DFT results

1. RbLuF4 [Cmcm]: r2SCAN, of the electrons alone, at long wavelengths birefringence 0.008, index of refraction 1.403
2. WMoS8 [P1]: r2SCAN, of the electrons alone, at long wavelengths birefringence 0.851, index of refraction 2.645
3. ScTaO4 [I-4m2]: r2SCAN, of the electrons alone, at long wavelengths birefringence 0.061, index of refraction 2.088
4. Sr(BrO3)2 [P21]: r2SCAN, of the electrons alone, at long wavelengths birefringence 0.149, index of refraction 1.665
5. Mg2Hf(CN2)N2 [P-3m1]: r2SCAN, of the electrons alone, at long wavelengths birefringence 0.024, index of refraction 2.283
6. SrSi2O5 [Pnma]: r2SCAN, of the electrons alone, at long wavelengths birefringence 0.021, index of refraction 1.616
7. LiGaTi2O6 [P-31m]: r2SCAN, of the electrons alone, at long wavelengths birefringence 0.315, index of refraction 2.333
8. TiTaO3N [P21]: r2SCANh, of the electrons alone, at long wavelengths birefringence 0.124, index of refraction 2.639
9. TiGeO4 [Pmn21]: r2SCAN, of the electrons alone, at long wavelengths birefringence 0.246, index of refraction 2.319
10. NaAl3O6H2 [R-3m]: r2SCAN, of the electrons alone, at long wavelengths birefringence 0.041, index of refraction 1.684
11. MgIn3AsSe4 [R3m]: r2SCAN, of the electrons alone, at long wavelengths birefringence 0.034, index of refraction 2.482
12. K2Be2Si3O9 [P21/c]: r2SCAN, of the electrons alone, at long wavelengths birefringence 0.004, index of refraction 1.552
13. Al6WO12 [R-3]: r2SCAN, of the electrons alone, at long wavelengths birefringence 0.036, index of refraction 1.983
14. PbSnTe2 [R-3m]: r2SCAN, of the electrons alone, at long wavelengths birefringence 0.011, index of refraction 5.777
15. ordered CaZr0.5Ti0.5O3 [P21/c]: r2SCAN, of the electrons alone, at long wavelengths birefringence 0.018, index of refraction 2.203
16. BiFe2SbO6 [R3]: HSE06, on the structure from r2SCAN+U, of the electrons alone, at long wavelengths birefringence 0.148, index of refraction 2.402